DFT results

PBEsol run on copper in No. 225, Br randomly substituted for Cu, 2.9 defects per 100 lattice sites finished: root-mean-square displacement of atoms from their ideal lattice positions = 0.10 Å, ε_max, largest principal strain against the volume-matched perfect crystal, in any cell, ±2 pp = 0.8 %